- gas-phase dissociative electron attachment e⁻ + nPrNH2 → C2H5⁻ + CH2NH2, parent molecule: propylamine: B2GP-PLYP-D3(BJ)//ωB97X-D3(BJ) (remark: not checked against measurements) thermochemical reaction threshold ΔE(0 K) 3.65 eV
- MFM capacitor of tetragonal (P4mm) PbTiO₃ (001) with its Ir-terminated IrAl(001) top and bottom electrodes shorted, 16 cation planes thick, ending in TiO2 below and PbO above, CsCl-type IrAl strained to fit the film, abrupt single-domain model, polarized toward the top interface, planes counted from the interface that the polarization points away from: r2SCAN+rVV10 (remark: not checked against measurements; the electrode is strained by up to 8.3%) average cation Bader charge in cation layer 13 2.28 e, average cation Bader charge in cation layer 14 1.43 e, average cation Bader charge in cation layer 15 2.28 e, average cation Bader charge in cation layer 16 1.11 e
- TiSi₂O₆ in the amorphous state, reaction Ti-O + H2O → Ti-OH + H-O of one molecule with one Ti-O bond, at a representative 1.79 Å Ti–O bond, with the attacked Ti coordinated by 4 O, and the leaving O by 1 Si and 1 Ti at 165° to that bond: r2SCAN+rVV10 (remark: a learned potential made the glass; other bonds change too; the attacked bond doesn't fully break; counted from a lower form of the glass) ZPE(TS) − ZPE(free gas) − ZPE(empty glass) 0.07 eV, zero-point energy correction to the reaction energy (relative to the free gas and the empty glass) 0.09 eV
- gas-phase protolysis Pt(MeCp)(CH3)3 + HCl → Pt(CH3)3Cl + MeCpH, MeCpH: 1-methylcyclopentadiene: ωB97M-V//ωB97X-D3(BJ) Eckart tunneling correction factor for the highest transition state at 100 °C 1, Eckart tunneling correction factor for the highest transition state at 200 °C 1, Eckart tunneling correction factor for the highest transition state at 300 °C 1, Eckart tunneling correction factor for the highest transition state at 400 °C 1
- Al₂O₃(0001) (α phase, clean surface), surface Al atom (bonded to 3 O, and to C of the adsorbate; 0.4 Å above the adsorbate-free surface's top heavy atom) beside intact adsorbed ZrCp(NMe2)3, surface coverage 0.73 nm⁻²: r2SCAN+rVV10 (remark: partly dissociated, with a bond stretched by over 18%; at best metastable, as a reacted form is lower) smallest bond length d(Al–O) 1.72 Å, d_max(Al–O) 1.77 Å, interatomic distance of the Al-C bond (substrate to adsorbate) 2.13 Å
- bare amorphous InGaZnO4, N atom (in C6H18N3Si; bonded to 2 C and Si; one of 2 alike) of reacted SiH(NMe2)3 (split into C6H18N3Si (on O and Zn) and H (on Ga)), coverage 0.86 per nm²: HSE06 ΔSCF on r2SCAN+rVV10 geometries (remark: not checked against measurements; one small patch, and a learned potential made the glass; other products may be lower) shift in nitrogen 1s binding energy from that of nitrogen bonded to 2 C and Si in tris(dimethylamino)silane vapour 0.62 eV
- wurtzite ZnO, defect pair of a missing O atom and a missing O atom (v_{O}–v_{O}), most stable geometry for each charge state: DD-r2SCAN (remark: not checked against measurements) minimum eigenvalue of the elastic dipole tensor P(q = +2), electron chemical potential at the VBM (positive for a defect that expands the host) 2.9 eV, middle principal elastic dipole moment at charge +2, Fermi level at VBM (sign convention: positive expands the crystal) 5.5 eV, largest eigenvalue of the defect force-dipole tensor at charge +2, with the Fermi level at the valence band edge (positive when the defect expands the lattice) 8.6 eV
- polar orthorhombic (Pca21) HfO2 with Sr on 6.25% of the cation sites and compensating vacancies on 3.12% of the O sites, with the dopants filling adjacent cation planes in turn, normal to the polar phase's b axis, stress-free, Hf30Sr2O62 cell, uniform polarization reversal through the tetragonal structure: LDA (remark: not checked against measurements; the tetragonal structure is no minimum here, so the path may pass by others) switching barrier E_b 89.4 meV per formula unit, energy of the switched state relative to the initial state, with the dopant sites unchanged 39.9 meV per formula unit, P_s = ΔP/2 along the c axis 43.9 μC cm⁻²
- orthorhombic CaSi (calcium silicide) [Cmcm], O in an interstitial position (Oᵢ): RPBE + defect scattering theory (remark: not checked against measurements) average residual resistivity per at.% over crystal directions, dilute limit 28.6 μΩ cm per at.%
- CH₂N(C)CH₂ adsorption on Ni-terminated δ-Ni₂Si(100), axes ordered b < a < c: optB88-vdW//rev-vdW-DF2 (remark: the same calculation in rev-vdW-DF2 missed its lab check) ΔE_f (vs. CH₄(g), NH₃(g), H₂(g)) 4.53 eV
- amorphous In-Ga-Zn oxide (In:Ga:Zn = 1:3:6), O atom (bonded to 1 In, 1 Ga and 1 Zn; 3.27 Å from the defect) at an O vacancy holding two H (charge +2; as one H on metal and a hydroxyl; the missing O was bonded to 1 In, 1 Ga and 1 Zn; nearest metals Ga at 2.1 Å, Zn at 2.5 Å, In at 2.7 Å, Zn at 3.3 Å and Ga at 3.5 Å): r2SCAN (remark: such values missed their lab check; a learned potential made the glass) ¹⁷O QCC (C_Q) 5.08 MHz, quadrupole asymmetry parameter η 0.42
- SiH₂(SiH₃)-H + H₂O₂ reaction (aqueous Si-H oxidation, cluster model of Si), one-step oxidation, [etchant] = 1 M, 3 extra explicit H2O: r2SCAN-D4/SMD//B3LYP-D4 (remark: this method missed its lab check; the change with temperature is unreliable) log10 of the Eyring rate constant per bond (s⁻¹) at 80 °C and 1 M etchant -3.8
- Ru interstitial in a-Nb₂O₅, in charge state +1, E_F = (E_VBM + E_CBM)/2, averaged over the most favourable site per cell: DD-PBE0 on r2SCAN geometries (remark: not checked against measurements; a learned potential made the glass; charge or spin leaves the guest in some cells; an electronic state is unsure) E_sol (ref. free Ru atom) -4.95 eV
- gas-phase ion-pair formation e⁻ + Rh(thd)(CO)2 → Rh(CO)2⁻ + thd⁺ (rearranged) + e⁻, thd: 2,2,6,6-tetramethyl-3,5-heptanedionato: PBE0-D3(BJ)//ωB97X-D3(BJ) (remark: not checked against measurements) thermochemical reaction threshold ΔE(0 K) 8.25 eV
- hydrolysis of the Sn–O bond in the SnO₂ cluster model Sn(OH)₃-OSn(OH)₃ by H2O in aqueous solution, no further explicit waters, etchant at 1 mol/L, hydrolysis: r2SCAN-D4/SMD//B3LYP-D4 (remark: this method missed its lab check; the metal has fewer neighbors than in many solids, so may react far more easily than its film; the metal may hold too few waters; ωB97M-V's barriers on metals are below measured ones; forms with a further bridge, which can be much lower, were left out) largest free energy barrier at 25 °C measured from the reactants or any preceding minimum 37.2 kJ/mol, common logarithm of the transition-state theory (TST) rate per bond per second in pure water at 25 °C 6.3
- gas-phase reaction [VPh4]2 → 2 VPh4: PBE0-D3(BJ) (remark: not checked against measurements; a ground state's spin is unsure; the dimer is a loose pair) ΔH_diss(298 K) 61.7 kJ/mol, reaction entropy at 298 K and 1 bar 238 J/(mol K)
- an isolated pair of neutral He and Sc atoms, lowest electronic state found, head-on collision, by centre-of-mass energy: scalar-relativistic PBE0 (remark: not checked against measurements) minimum interatomic separation R_min in a collision at 1 eV 1.722 Å, minimum interatomic separation R_min in a collision at 3 eV 1.404 Å, minimum interatomic separation R_min in a collision at 10 eV 1.111 Å, minimum interatomic separation R_min in a collision at 30 eV 0.833 Å, minimum interatomic separation R_min in a collision at 100 eV 0.551 Å, minimum interatomic separation R_min in a collision at 300 eV 0.3664 Å
- 2×1-reconstructed (100) face of silicon with each row consisting of identically oriented NH₂–Si–Si–H dimers, band of the Hf-N stretch of NH bonded to Hf and Si (mixed with the skeletal bend at Si bonded to N and three Si; one mode per cell) at the reacting site after the step N-H* + HfCl4 → N-HfCl3* + HCl, 1.2 nm² surface cell: PBEsol (remark: not checked against measurements; the product may have lower forms; rough, from few k-points) sum of the two in-plane components of the infrared intensity per cell 130 km/mol
- gas-phase dissociative electron attachment e⁻ + Zn(OH)(hfac) → Zn(hfac) + OH⁻, hfac: hexafluoroacetylacetonato: ωB97M-V//ωB97X-D3(BJ) (remark: not checked against measurements) thermochemical reaction threshold ΔE(0 K) 2.40 eV
- F-doped amorphous In-Zn-O (one F_O, In:Zn = 1:3), O site originally coordinated by three Zn at 1.93, 2.02 and 2.03 Å and one In at 2.11 Å: HSE06 (relaxed in HSE06) (remark: a learned potential made the glass; not checked against measurements; one site in one model) O-vacancy filling reaction energy vs. ½F₂ (q_empty = +2, q_filled = +1, E_F at CBM, favorable below zero) -4.32 eV
- orthorhombic HfSi₂ (hafnium silicide) [Cmcm], [100](010) slip, slip between adjacent atomic layers 1.55 Å apart, cell setting with c < a < b: r2SCAN Burgers vector magnitude of the slip 3.657 Å
- wurtzite ZnO with 58.3% Mg on the cation sublattice, fully relaxed, single Mg₂₈Zn₂₀O₄₈ SQS, single domain: r2SCAN (remark: not checked against measurements) e33 piezoelectric coefficient 1.53 C/m2, e31 piezoelectric coefficient -0.64 C/m2, e15 piezoelectric coefficient -0.44 C/m2, e31,f -1.53 C/m2
- the reaction CHOH* → CH* + OH* on Si-terminated tetragonal MoSi2(112): RPBE//rev-vdW-DF2 (remark: not checked against measurements; the surface itself rearranges) reaction energy E_rxn, non-interacting separate adsorbates -1.88 eV
- cubic BAs, Si substitutional on B (Si_{B}), net charge +1 e: HSE06 distance between Si and its 4 nearest As neighbours 2.27 Å, force constant k of the Si–As stretch (4 nearest As atoms) 12.8 eV/Å²
- gas-phase reaction AlHMe2 + H2O → AlHMe(OH) + CH4: ωB97M-V//PBE0-D3(BJ) (remark: not checked against measurements) heat of reaction at 298 K (ΔH, negative if exothermic) -143.6 kJ/mol, reaction Gibbs energy, Δ_rG, at T = 298 K and p = 1 bar -138 kJ/mol, reaction Gibbs energy, Δ_rG, at T = 500 K and p = 1 bar -135 kJ/mol, reaction Gibbs energy, Δ_rG, at T = 700 K and p = 1 bar -132 kJ/mol
- anatase TiO2 [I41/amd], Cu on Ti's site, charge -1, spin 1, about D2d symmetry, nucleus: Cu with 6 O at 1.96 to 1.99 Å, part of the defect and with the most spin: PBEsol on HSE06 geometries (remark: not checked against measurements) ⁶³Cu NQCC (eQV_zz/h) 6.44 MHz
- thermal ALD of NiSi on Ni/Si-terminated NiSi(111) from NiCp(NO), then SiH4, then H2, doses: 10 Pa for 2 s then 100 Pa for 10 s then 100 Pa for 10 s, with 5 s purges: a mean-field microkinetic model on optB88-vdW//rev-vdW-DF2 (worse than guessing on published processes) (remark: this model missed its lab check; the model has no sink for the precursor's carbon, so any that stays limits growth; saturation is unsure, as dense layers rebuild the surface; no growth of NiSi, with solid SiO2 favoured; that may be false, as this functional puts deposition too far uphill) net growth per cycle (GPC) of Ni at 300 °C 0.066 atoms/nm², net growth per cycle (GPC) of Si at 300 °C 0.13 atoms/nm², net growth per cycle (GPC) of Ni at 400 °C 0.12 atoms/nm², net growth per cycle (GPC) of Si at 400 °C 0.23 atoms/nm²
- bare NiAl(110), surface Ni atom (bonded to 6 Al and 4 Ni, and to C of the adsorbate; 0.1 Å below the adsorbate-free surface's top heavy atom) beside reacted acetic acid (split into C2H3O (on Al and Ni) and OH (on Al and Ni)), coverage 1.08 per nm²: r2SCAN on r2SCAN+rVV10 geometries (remark: other products may be lower) net Bader charge of the nickel atom in the ground state -1.36 e, Bader atomic charge q(Ni) in the core-hole final state, hole charge counted -0.71 e
- monoclinic HfO₂ [P2₁/c], defect pair of a Si substitutional on Hf and a Sr substitutional on Hf (Si_{Hf}–Sr_{Hf}), charge -2, C1 symmetry, local vibrational mode: the 2nd highest of 3: r2SCAN (remark: its lab check passed, but had no case like this) ²⁸Si→³⁰Si isotope shift of the harmonic frequency for the defect's Si atom -6.7 cm^-1
- V_O filled by one H in amorphous In-Ga-O, In:Ga = 1:1, mean over sites, E_F = E_c, versus ½O₂ and ½H₂: HISS (remark: a learned potential made the glass; not checked against measurements) formation energy of the defect in the +1 charge state 3.88 eV
- W(CO)₄(OH₂)(g) dissociating to W(CO)₄(g) and H₂O(g): B2GP-PLYP-D3(BJ)//ωB97X-D3(BJ) (remark: not checked against measurements) bond dissociation energy at 0 K 1.21 eV
- reaction 2 Ni(tmeda)Cl2(g) + 10 Al(CH3)2Cl(g) → Ni2Al3(s) + 7 Al(CH3)Cl2(g) + 2 tmeda(g) + 13 CH3(g), tmeda: tetramethylethylenediamine: RPBE//rev-vdW-DF2 (remark: this method missed its lab check, putting depositions too far uphill) electronic contribution to the reaction energy 16.03 eV, reaction Gibbs energy at 200 °C with all gaseous species at partial pressures of 1 bar 8.22 eV, reaction Gibbs energy at 300 °C with all gaseous species at partial pressures of 1 bar 6.88 eV, reaction Gibbs energy at 400 °C with all gaseous species at partial pressures of 1 bar 5.53 eV